DFT results

double perovskite Sr2NiTeO6 (C2/m) was studied in r2SCAN+U, where its G equals 47.7 GPa, its tensile modulus equals 129 GPa, its Poisson's ratio equals 0.35, its density equals 6.12 g cm⁻³, its B equals 143 GPa and its elastic anisotropy (universal index) equals 2.4. Experimentally, it has a density of 6.15 g/cm³ (monoclinic distorted perovskite, X-ray density, X-ray diffraction).